First-principles data

r2SCAN+rVV10 gives the (100) surface of ZrTaN2 (P4/mmm) a surface energy of 2.37 J/m².
HSE06+D3 predicts that caesium aluminate (Fd-3m, No. 227) has a computed band gap of 6.35 eV.